According to r²SCAN, tetragonal Sr2Au4InSi3 (space group P-4m2) has a V/N of 21.1 Å³/atom.
At the r2SCAN+rVV10 level, KCdZnBr5 (space group C2/c) shows a V/N of 30.8 Å³/atom.
According to r2SCAN+rVV10, cubic Sr4GeAs4 (space group P-43n) has a V/N of 29.0 Å³/atom.
At the r2SCAN+rVV10 level, tetragonal Ba2PoO (space group P4/nmm) shows a V/N of 32.7 Å³/atom.
According to r2SCAN+U, FrBa2Ni2F9 (space group R3m) has a V/N of 15.3 Å³/atom.
At the r²SCAN level, monoclinic La3Ag2Au4 (space group C2/m) shows a V/N of 24.4 Å³/atom.
At the r²SCAN level, tetragonal NbWMo2 (space group P4/mmm) shows a V/N of 16.2 Å³/atom.
At the r2SCAN+rVV10 level, triclinic AuSe4S2Br2 (space group P-1) shows a V/N of 26.3 Å³/atom.